DFT results

| compound | space group | system | theory | remark | result |
|---|---|---|---|---|---|
| MoN | P63/mmc | Sr substituting for Mo (site 1 of 2), 1 in 16 | GGA-PBEsol | - | substitution energy 1.85 eV |
| CaMgAuIn | C2/m | - | PET-OMAD-S (machine-learned potential) | - | bulk modulus 52 GPa |
| ZrW4Mo5 | P4/mmm | (110) surface, 4.5 Å film | EAM (force field) | - | surface energy 2.35 J/m2 |
| TiMo2Al2 | - | (100) film, about 10 Å thick (on the ordered crystal's own axes) | HSE | - | density of states within about 0.2 eV of the Fermi level 0.416 states/eV per atom |
| VFeSb | P63/mmc | (11-20) surface, 4.3 Å film | PBEsol+DMFT | - | largest lasting moment of a d shell in the paramagnet 1.412 μB; largest instantaneous moment of a d shell 2.173 μB; mass enhancement of the quasiparticles 2.564 |
| orthorhombic CdCa<sub>2</sub>O<sub>3</sub> | No. 71 | - | HISS | - | calculated band gap 4.44 eV |
| MnFe2PtNi4 | Amm2 | - | WC | - | density of states within about 0.4 eV of the Fermi level 0.872 states/eV per atom; spin polarisation near the Fermi level -36.68 %; largest spin moment on one atom 3.397 μB |
| CuAg5ZnO8 | Immm | - | r²SCAN | - | density of states within about 0.4 eV of the Fermi level 0.458 states/eV per atom; energy of mixing from Cu6ZnO8 and Ag6ZnO8 in the Fm-3m structure -2.152 meV/atom |
| orthorhombic Sn<sub>2</sub>In<sub>2</sub>AlPtSr<sub>3</sub> | No. 38 | - | DFT-LDA | doubtful: it includes the strain energy of another functional's geometry | formation energy -0.64 eV/atom |
| MgCu5Ga2 | P4/mmm | neutral O interstitial, 32-atom cell, from the pure elements | GAM | doubtful: it includes the strain energy of another functional's geometry | formation energy 0.66 eV |
| Ga7AlN8 | P3m1 | C substituting for N (site 6 of 8), 12.5% C | DD-RSH-CAM | doubtful: the k-mesh, or the interpolation on it, may be too coarse | calculated widest gap near the Fermi level 1.205 eV; net spin moment of the cell 0.120 μB; largest spin moment on one atom 0.067 μB |
| tetragonal CdCuAgSiSe<sub>4</sub> | No. 82 | Bi on the Cd site, 1 out of 4 | WC | doubtful | net spin moment of the cell 0.189 μB; largest spin moment on one atom 0.044 μB |